{"formula": "a Si vacancy near the interface of SiO2 on relaxed Si0.75Ge0.25(001)", "case": "1.2 Å into the Si0.75Ge0.25 from interface 1, at a site bonded to 1 Ge + 1 O + 2 Si", "xc": "hybrid DFT (HSE06)", "remark": "one site in one model; includes a wider rearrangement of the stack; its rebonding leaves an atom further out short of a bond; not converged with the cell's size; this method missed its lab check", "disproportionation energy U_eff for 2 D^q → D^(q+1) + D^(q−1), q = -1 [eV]": 0.09}
{"formula": "amorphous indium gallium zinc oxide with an atomic ratio of In:Ga:Zn = 1:2:1", "case": "In atom (bonded to 5 O; 3.78 Å from the defect) at interstitial H (charge +1; as a hydroxyl; nearest metals Zn at 2.4 Å, Ga at 2.5 Å, In at 2.7 Å, Zn at 2.8 Å and Zn at 2.9 Å)", "xc": "HSE06 on r2SCAN geometries", "remark": "such values missed their lab check, which had only other elements; a learned potential made the glass", "quadrupole coupling constant C_Q of ¹¹⁵In [MHz]": 311}
{"formula": "ferromagnetic Co(0001) with subsurface interstitial F", "case": "2.1 F atoms/nm², lowest-energy site within 2.15 Å below the surface", "xc": "BEEF-vdW on rescaled rev-vdW-DF2 geometries", "remark": "the same calculation in rev-vdW-DF2 missed its lab check on pure metals", "fluorine incorporation energy for μ_F = E(HF) − ½ E(H₂) (gas-phase references, negative if exothermic) [eV]": 3.59, "energy relative to adsorbed F [eV]": 4.17}
{"formula": "monoclinic Ga₂O₃", "case": "Si_Ga–Zn_Ga complex, charge +1, spin 1/2, on the Ga site with 4 O at a mean 1.84 Å and the Ga site with 4 O at a mean 1.84 Å, about C1 symmetry, nucleus: Zn with 4 O at 1.88 to 2.02 Å, part of the defect, 2.02 Å from the atom with the most spin", "xc": "hybrid DFT (HSE06)", "remark": "the isotropic part lacks core polarization", "⁶⁷Zn principal hyperfine coupling constant (smallest in magnitude) [MHz]": -10.6, "middle ⁶⁷Zn A-tensor principal value (ordered by magnitude) [MHz]": -11.2, "largest-magnitude principal value of the ⁶⁷Zn hyperfine tensor [MHz]": -14.3}
{"formula": "reaction SiHF₃ + NH₂OH → SiF₃(ONH₂) + H₂ in aqueous solution", "case": "un-ionized molecules at 1 M in pure water, without explicit solvation", "xc": "r2SCAN-D4/SMD//B3LYP-D4", "remark": "checked against only a few measurements", "reaction Gibbs energy ΔrG at 25 °C [kJ/mol]": -75.8}
{"formula": "Si(111) whose top-layer Si atoms each carry one H", "case": "etch step (*Si)GeBr3 + H(g) → *Si• + GeHBr3(g) (H• breaking the last Ge-Si back bond, from the Ge side), 1.15 nm² surface cell", "xc": "HSE06-D3(BJ)//r2SCAN+rVV10 with a ωB97M-V cluster correction", "remark": "r2SCAN+rVV10 missed its lab check on barriers; semilocal DFT tends to lower or remove radicals' barriers", "intrinsic activation energy (relative to the adsorbed reactant) [eV]": 0.41, "ΔETS (relative to the separated reactants) [eV]": 0.45}
{"formula": "amorphous indium gallium zinc oxide with an atomic ratio of In:Ga:Zn = 1:4:1", "case": "hydroxyl's O at interstitial H (charge +1)", "xc": "r2SCAN with a full core hole", "remark": "such values missed their lab check; a learned potential made the glass; some sites include a lasting rearrangement of the glass", "1-sigma spread of the intensity-weighted mean energy of the O K-edge absorption over 32 sites [eV]": 0.30, "centroid of the O K-edge X-ray absorption spectrum between 528 and 548 eV, broadened by 1 eV, aligned to the experimental peak of ZnO and averaged over the 7 sites where O is coordinated by 2 Ga [eV]": 539.61, "centre of gravity of the oxygen K-edge absorption spectrum in the range 528–548 eV (broadened by 1 eV, calibrated to the experimental ZnO peak), mean for the 6 sites with 1 Ga and 1 Zn nearest neighbours [eV]": 539.60, "centre of gravity of the oxygen K-edge absorption spectrum in the range 528–548 eV (broadened by 1 eV, calibrated to the experimental ZnO peak), mean for the 6 sites with 1 In and 1 Ga nearest neighbours [eV]": 539.44, "centre of gravity of the oxygen K-edge absorption spectrum in the range 528–548 eV (broadened by 1 eV, calibrated to the experimental ZnO peak), mean for the 3 sites with 1 In and 2 Ga nearest neighbours [eV]": 539.65, "4-site mean of the normalised first moment M1/M0 of the O K-edge XAS for absorbers bonded to 1 In, 1 Ga and 1 Zn (528–548 eV integration window, 1 eV broadening, calibrated against the measured ZnO peak) [eV]": 539.52}
{"formula": "the aqueous cleavage of the Si-O bond of SiF3-OGa(OH)2(H2O) (a cluster model of a silicate of Ga) by OH⁻", "case": "3 further explicit waters, etchant at 1 mol/L, associative path", "xc": "ωB97M-V/SMD//B3LYP-D4", "remark": "this method missed its lab check; includes the metal's uptake of water; the metal may hold too few waters; forms with a further bridge, which can be much lower, were left out", "electronic energy of INT3 (adduct) relative to the separated reactants [kJ/mol]": -155.8, "electronic energy of the post-reaction complex with respect to the separated reactants [kJ/mol]": -161.1}